Task: estimate the r2SCAN result for an AlZnHf(511) slab (Cmmm, #65).
Answer: vacuum work function 4.03 eV

Q: What does r2SCAN give for a PtDyAs(0001) slab (P6₃/mmc, #194)?
A: The vacuum work function is 2.26 eV.

Q: What does r2SCAN give for the (100) surface of TiOF (P21/c)?
A: The vacuum work function is 3.13 eV.

Task: estimate the r2SCAN result for a Ti₂ZrS(121) slab (P4₂/n, #86).
Answer: vacuum work function 3.66 eV